Computed values

At the transition-state theory on r2SCAN+rVV10 level, the reaction O-SiH2(NHtBu)* + O3 → O-SiH(NHtBu)(OOOH)* (oxidant's insertion; following O-H* + SiH2(NHtBu)2 → O-SiH2(NHtBu)* + tBuNH2; the grafted Si is bonded to one O of the surface) on SiO2(101) surface (α-cristobalite) bearing 4.9 OH/nm² as single silanols (1.63 nm² cell) (remark: not checked against measurements; one determinant describes ozone poorly) shows a decadic logarithm of the rate per available site in 1/s, from the gas phase over the barrier, at 1 Torr and 100 °C of 4.6, a decadic logarithm of the rate per available site in 1/s, from the gas phase over the barrier, at 1 Torr and 200 °C of 4.0, a decadic logarithm of the rate per available site in 1/s, from the gas phase over the barrier, at 1 Torr and 300 °C of 3.7, a decadic logarithm of the rate per available site in 1/s, from the gas phase over the barrier, at 1 Torr and 400 °C of 3.5, a common logarithm of the rate constant in s⁻¹ for the adsorbed reactant to cross the barrier at 100 °C of 11.0 and a common logarithm of the rate constant in s⁻¹ for the adsorbed reactant to cross the barrier at 200 °C of 11.2.